Calculations on an ordered monolayer of the alkyne C14H26 (R-C≡CH → RCC* + ½ H2, R = dodecyl) on clean Ta(110) single-crystal surface with BEEF-vdW on rev-vdW-DF2 geometries (remark: this kind of calculation missed its lab check) yield a SAM packing density with the lowest energy per adsorbate (3.72 vs 4.35 vs 5.21) of 4.35 molecules/nm².
Calculations on an ordered monolayer of the carboxylic acid C8H8O2 (R-COOH → RCOO* + H*, R = benzyl, H* on a surface anion) on bare α-Al2O3(0001) with BEEF-vdW on rev-vdW-DF2 geometries (remark: this kind of calculation missed its lab check; at one density or more, includes a rearrangement of the surface) yield a SAM packing density with the lowest energy per adsorbate (2.56 vs 3.41 vs 5.11) of 2.56 molecules/nm².
Calculations on an ordered monolayer of the sulfonic acid C4H10O3S (R-SO3H → RSO3* + H*, R = butyl, H* on a surface anion) on pristine AlN(10-10) with BEEF-vdW on rev-vdW-DF2 geometries (remark: this kind of calculation missed its lab check) yield a SAM packing density with the lowest energy per adsorbate (2.59 vs 3.24 vs 4.32) of 3.24 molecules/nm².
With optB88-vdW on rev-vdW-DF2 geometries, we obtain for an ordered monolayer of the thiol C12H10S (R-SH → RS* + H*, R = biphenyl-4-yl, H* on a surface anion) on bare rutile TiO2(110) (remark: this kind of calculation missed its lab check; sensitive to the slab's thickness; at one density or more, not every molecule is bonded to the surface; at one density or more, protons moved, so the layer isn't quite the equation's product) a SAM packing density with the lowest energy per adsorbate (2.61 vs 3.49 vs 5.23) of 2.61 molecules/nm².
Calculations on an ordered monolayer of the thiol C10H5F17S (R-SH → RS* + ½ H2, R = 1H,1H,2H,2H-perfluorodecyl) on unpassivated tetragonal W$_2$N(001) slab with the β-Mo$_2$N structure with optB88-vdW on rev-vdW-DF2 geometries (remark: this kind of calculation missed its lab check) yield a SAM packing density with the lowest energy per adsorbate (2.18 vs 2.73 vs 3.64) of 3.64 molecules/nm².
With optB88-vdW on rev-vdW-DF2 geometries, we obtain for an ordered monolayer of the alkyne C20H38 (R-C≡CH → RCC* + ½ H2, R = octadecyl) on bare Rh(111) (remark: this kind of calculation missed its lab check) a SAM packing density with the lowest energy per adsorbate (4.02 vs 4.6 vs 5.36) of 4.02 molecules/nm².
With optB88-vdW on rev-vdW-DF2 geometries, we obtain for an ordered monolayer of the phosphonic acid C6H2F5O3P (R-PO(OH)2 → RPO3H* + ½ H2, R = pentafluorophenyl) on clean Al(111) single-crystal surface (remark: this kind of calculation missed its lab check) a SAM packing density with the lowest energy per adsorbate (2.9 vs 3.63 vs 4.15) of 3.63 molecules/nm².
With optB88-vdW on rev-vdW-DF2 geometries, we obtain for an ordered monolayer of the carboxylic acid C12H25NO2 (R-COOH → RCOO* + H*, R = 11-aminoundecyl, H* on a surface anion) on bare m-HfO$_2$(-111) surface (remark: this kind of calculation missed its lab check) a grafting density σ with the lower energy per molecule (tested at 2.29 and 4.58) of 2.29 molecules/nm².
With rev-vdW-DF2, we obtain for an ordered monolayer of the thiol C8H18S (R-SH → RS* + ½ H2, R = octyl) on clean Ru(10-10) single-crystal surface (remark: this kind of calculation missed its lab check) a grafting density σ with the lower energy per molecule (tested at 3.49 and 4.36) of 4.36 molecules/nm².
With rev-vdW-DF2, we obtain for an ordered monolayer of the sulfonic acid C12H26O3S (R-SO3H → RSO3* + H*, R = dodecyl, H* on a surface anion) on pristine MgO(100) (remark: this kind of calculation missed its lab check) a SAM packing density with the lowest energy per adsorbate (3.25 vs 3.79 vs 4.55) of 4.55 molecules/nm².
With rev-vdW-DF2, we obtain for an ordered monolayer of the phosphonic acid C18H39O3P (R-PO(OH)2 → RPO3H* + ½ H2, R = octadecyl) on bare CoSi2(111), ending in a Si-Co-Si trilayer (remark: this kind of calculation missed its lab check; at one density or more, a proton has passed between the heads, so the equation gives their average form; at one density or more, includes a rearrangement of the surface) a grafting density σ with the lower energy per molecule (tested at 3.28 and 4.1) of 4.10 molecules/nm².
With BEEF-vdW on rev-vdW-DF2 geometries, we obtain for an ordered monolayer of the thiol C11H22S (R-SH → RS* + ½ H2, R = undec-10-enyl) on bare TiN(100) (remark: this kind of calculation missed its lab check) a SAM packing density with the lowest energy per adsorbate (3.2 vs 3.74 vs 4.48) of 3.20 molecules/nm².
With optB88-vdW on rev-vdW-DF2 geometries, we obtain for an ordered monolayer of the phosphonic acid C11H26NO3P (R-PO(OH)2 → RPO3H* + ½ H2, R = 11-aminoundecyl) on pristine NiAl(110) (remark: this kind of calculation missed its lab check) a grafting density σ with the lower energy per molecule (tested at 3.46 and 4.33) of 4.33 molecules/nm².
With rev-vdW-DF2, we obtain for an ordered monolayer of the amine C4H11N (R-NH2 → RNH2*, R = butyl) on pristine TiC(100) (remark: this kind of calculation missed its lab check) a SAM packing density with the lowest energy per adsorbate (3.57 vs 4.29 vs 5.36) of 3.57 molecules/nm².
With BEEF-vdW on rev-vdW-DF2 geometries, we obtain for an ordered monolayer of the amine C10H6F17N (R-NH2 → RNH2*, R = 1H,1H,2H,2H-perfluorodecyl) on clean β-Ga$_2$O$_3$ (010) surface (remark: this kind of calculation missed its lab check) a grafting density σ with the lower energy per molecule (tested at 1.46 and 2.91) of 1.46 molecules/nm².
Calculations on an ordered monolayer of the thiol C4H10S (R-SH → RS* + ½ H2, R = butyl) on clean β-Mo$_2$N (001) surface with optB88-vdW on rev-vdW-DF2 geometries (remark: this kind of calculation missed its lab check; r2SCAN+rVV10's magnetism here may be an artefact) yield a grafting density σ with the lower energy per molecule (tested at 3.69 and 5.54) of 3.69 molecules/nm².
Calculations on an ordered monolayer of the silanetriol C12H12O3Si (O-H* + R-Si(OH)3 → O-Si(OH)2R* + H2O, R = biphenyl-4-yl) on (0001) face of 4H-SiC fully covered with OH, one on each surface Si atom with optB88-vdW on rev-vdW-DF2 geometries (remark: this kind of calculation missed its lab check; on the hexagonally stacked one of this polytype's two terraces; the silanes aren't cross-linked; at one density or more, a packing that reacted further is lower, so the layer may not last) yield a SAM packing density with the lowest energy per adsorbate (3.49 vs 4.07 vs 4.88) of 3.49 molecules/nm².
With r2SCAN+rVV10 on rev-vdW-DF2 geometries, we obtain for an ordered monolayer of the phosphonic acid C18H39O3P (R-PO(OH)2 → RPO3H* + ½ H2, R = octadecyl) on pristine RuAl(110) (remark: this kind of calculation missed its lab check; r2SCAN+rVV10's magnetism here may be an artefact) a grafting density σ with the lower energy per molecule (tested at 3.19 and 3.99) of 3.19 molecules/nm².
Calculations on an ordered monolayer of the phosphonic acid C6H2F5O3P (R-PO(OH)2 → RPO3H* + ½ H2, R = pentafluorophenyl) on clean Pt(111) single-crystal surface with r2SCAN+rVV10 on rev-vdW-DF2 geometries (remark: this kind of calculation missed its lab check; at one density or more, includes a rearrangement of the surface) yield a SAM packing density with the lowest energy per adsorbate (3 vs 3.75 vs 4.28) of 3.75 molecules/nm².
Calculations on an ordered monolayer of the thiol C10H5F17S (R-SH → RS* + ½ H2, R = 1H,1H,2H,2H-perfluorodecyl) on pristine ZrN(100) with r2SCAN+rVV10 on rev-vdW-DF2 geometries (remark: this kind of calculation missed its lab check) yield a SAM packing density with the lowest energy per adsorbate (2.73 vs 3.18 vs 3.82) of 2.73 molecules/nm².
Calculations on an ordered monolayer of the alkyne C8H6 (R-C≡CH → RCC* + ½ H2, R = phenyl) on clean Au(111) single-crystal surface with rev-vdW-DF2 (remark: this kind of calculation missed its lab check; without the herringbone reconstruction) yield a SAM packing density with the lowest energy per adsorbate (3.43 vs 3.92 vs 4.58) of 4.58 molecules/nm².
With BEEF-vdW on rev-vdW-DF2 geometries, we obtain for an ordered monolayer of the thiol C4H10S (R-SH → RS* + ½ H2, R = butyl) on bare Nb(110) (remark: this kind of calculation missed its lab check) a SAM packing density with the lowest energy per adsorbate (3.72 vs 4.34 vs 5.21) of 3.72 molecules/nm².
Calculations on an ordered monolayer of the alkene C10H20 (C-H* + R-CH=CH2 → C-CH2CH2R*, R = octyl) on H-terminated diamond(111), with one H on each top C atom with optB88-vdW on rev-vdW-DF2 geometries (remark: this kind of calculation missed its lab check) yield a SAM packing density with the lowest energy per adsorbate (3.65 vs 4.56 vs 5.21) of 4.56 molecules/nm².
Calculations on an ordered monolayer of the thiol C11H24OS (R-SH → RS* + H*, R = 11-hydroxyundecyl, H* on a surface anion) on bare rutile SnO$_2$(110) with optB88-vdW on rev-vdW-DF2 geometries (remark: this kind of calculation missed its lab check; sensitive to the slab's thickness) yield a SAM packing density with the lowest energy per adsorbate (2.33 vs 3.11 vs 4.66) of 2.33 molecules/nm².